Formula & Symmetry & Theory & Remark & ΔHf [eV atom⁻¹] \\
\hline
ordered W0.25Mo0.75N & P-3m1 & MACE-MPA-0 (machine-learned potential) & - & -0.4 \\
H2SSr2 & P-3m1 & SCAN+rVV10 & - & -1.4 \\
Ga2InSeTe2 & Cm & rVV10 & - & -0.4 \\
YSi2NbO8 & I-4m2 & PBEsol & - & -3.0 \\
YZr2Ni2 & I4/mmm & r2SCAN & - & -0.2 \\
CsKGeCl6 & F-43m & r²SCAN+D3(BJ)-ATM & - & -1.7 \\
C2NVW2 & Amm2 & PBEsol & - & -0.5 \\
As2Ba3In2P2 & C2 & PBEsol & - & -0.8 \\
AlMn2V & Fm-3m & BLYP & doubtful: it includes the strain energy of another functional's geometry & -0.3 \\
MgS2SeZn2 & P3m1 & r2SCAN & - & -1.1 \\
Mo2N3Ta & R32 & MS-B86bl & - & -0.4 \\
SiV & P213 & PET-OMAD-S (machine-learned potential) & - & -0.5 \\